ωB97X-D3(BJ) predicts that gaseous CF2=C=CF2⁺ (doublet, cation of: tetrafluoroallene) has a least positive Hirshfeld charge on one F atom of 0.08 e, a most positive Hirshfeld charge on one F atom of 0.09 e, a least positive Hirshfeld charge on one C atom of 0.01 e, a most positive Hirshfeld charge on one C atom of 0.34 e, a lowest Hirshfeld spin population on one F atom of 0.01 and a highest Hirshfeld spin population on one F atom of 0.03.
scalar-relativistic ωB97M-V gives the S–Se pair (neutral atoms, isolated) (b = 0 trajectory on the lowest electronic state found, as a function of relative translational energy) (remark: not checked against measurements) a distance of closest approach (at 1 eV) of 1.607 Å, a distance of closest approach (at 3 eV) of 1.553 Å, a distance of closest approach (at 10 eV) of 1.431 Å, a distance of closest approach (at 30 eV) of 1.251 Å, a distance of closest approach (at 100 eV) of 0.991 Å and a distance of closest approach (at 300 eV) of 0.734 Å.
r²SCAN+rVV10 predicts that a free-standing (011) film of 3 cation layers cut from monoclinic (P21/c) ZrO2 (bare) (remark: this method missed its lab check) has a change from the bulk in the spacing between cation layers 1 and 2 (counted from the face with the higher vacuum level) of -7.4 % and a change from the bulk in the spacing between cation layers 2 and 3 (counted from the face with the higher vacuum level) of -4.4 %.
optB88-vdW//rev-vdW-DF2 predicts that anti-NiAs-type MoH (remark: not checked against measurements) has a harmonic enthalpy of formation at 298 K (from solid Mo and H2 gas at 1 bar) of 0.028 eV/atom.
DD-r²SCAN predicts that a substitutional Pb impurity at the Ga site in hexagonal GaN (minimum-energy configuration at every charge state) (remark: not checked against measurements) has a transition level above valence band (0/-1) of 3.35 eV, a pressure coefficient of the transition level's height above the valence band (0/-1) of 18 meV/GPa and a pressure coefficient of the transition level's depth below the conduction band (0/-1) of 20 meV/GPa.
r²SCAN-D4//ωB97X-D3(BJ) gives gas-phase negative ion formation via e⁻ + Ru(O)H₂ → Ru(O)H + H⁻ (remark: not checked against measurements) a thermochemical threshold energy at 0 K of 2.13 eV.
PBEsol on rescaled r²SCAN geometries predicts that a substrate-free layer, 0.67 nm thick, parallel to the (110) plane of W in Im3̄m, No. 229 (slab of 3 atomic layers, ordered Cl adlayer (7 atoms/nm²) on the top surface, 300 K, transport along [001]) (remark: not checked against measurements; the adsorbed atoms are so close that they probably repel and overlap) has a ballistic conductance per width of 8.33 G₀/nm, a ballistic conductance per cross-sectional area of 0.964 ×10¹⁵ S/m², a ratio to the bulk's ballistic conductance per area of 0.975, a ratio to the bulk's conductivity (at the same constant relaxation time) of 0.583 and a ratio to the clean film's ballistic conductance (along the same crystal direction) of 0.671.
HSE06 predicts that an In vacancy with added 2 H near the interface of amorphous Al2O3 on amorphous In3GaZn2O8 (2.3 Å into the amorphous In3GaZn2O8 from interface 1) (remark: one site in one model) has a net spin moment (charge state 0) of 1 μB and a largest Hirshfeld spin of one atom, on O (charge state 0) of 0.49 μB.
HSE06+rVV10 on r²SCAN+rVV10 geometries gives single Sn atom on freestanding monolayer 1H-MoS₂ with a V_Mo defect (remark: the same calculation in r2SCAN+rVV10 missed its lab check) a binding energy (at its deepest site, against the free atom, positive if bound) of 6.67 eV, an energy relative to the free atom (at the transition state for passing through) of -4.33 eV, an energy relative to an adatom on the pristine sheet (at its deepest site) of -5.51 eV and an energy relative to an adatom on the pristine sheet (at the transition state for passing through) of -3.17 eV.
transition-state theory on ωB97M-V//r²SCAN+rVV10 gives the reaction O-H* + Ru(tmm)(CO)3 → O-Ru(CO)3(tmm·H)* (Ru(tmm)(CO)3 = tricarbonyl(trimethylenemethane)ruthenium) at a full inhibitor layer of 1,3-dimethylimidazol-2-ylidene (bound by IMe + H* → C5H9N2*; 0.7 per nm²) on SiOCH model surface of methylated a-SiO₂ (2.8 Si-CH₃/nm², 1.4 OH/nm²) (10 Pa gas pressure, 1.45 nm² cell) (remark: not checked against measurements; from a constrained structure, not a true saddle; one patch of a glass that a learned potential made; the product can fall back, so it assumes a further step that takes 1 s; the slab may have a lower form; the true top may be higher; with estimated vibrations) a log10 of the net rate per site in s⁻¹, ignoring competing reactions (150 °C) of -8.7, a log10 of the net rate per site in s⁻¹, ignoring competing reactions (250 °C) of -9.1 and a log10 of the net rate per site in s⁻¹, ignoring competing reactions (350 °C) of -9.9.
r²SCAN predicts that interstitial F in TiAl3 in I4/mmm (under 1 bar each of HF and H2, if no compound forms) (remark: not checked against measurements) has a log10 of the solubility in F atoms per host atom (100 °C) of -22.3, a log10 of the solubility in F atoms per host atom (400 °C) of -14.2 and a log10 of the solubility in F atoms per host atom (800 °C) of -10.4.
transition-state theory on optB88-vdW//r²SCAN+rVV10 predicts that the reaction Ru(tmm)(CO)3 → Ru(tmm)(CO)2* + CO (Ru(tmm)(CO)3 = tricarbonyl(trimethylenemethane)ruthenium) at a full inhibitor layer of dichlorodimethylsilane (bound by SiMe2Cl2 + H* → SiC2H6Cl* + HCl; 2.6 per nm²), less one molecule per cell, on NH₂/NH-terminated amorphous Si₃N₄ (4.3 NH₂/nm², 4.3 NH/nm²) (10 Pa gas pressure, 1.16 nm² cell) (remark: not checked against measurements; an unconfirmed saddle; its edge-sharing tetrahedra may be unusually reactive; one patch of a glass that a learned potential made; the slab has a lower form; with estimated vibrations) has a Arrhenius activation energy of the reaction from the adsorbed state (250 °C) of 1.78 eV, a log10 of the rate constant of the reaction from the adsorbed state in s⁻¹ (250 °C) of -3.7, a log10 of the reverse rate constant in s⁻¹ (250 °C) of 8.7 and a log10 of the reaction probability per collision (250 °C) of -14.7.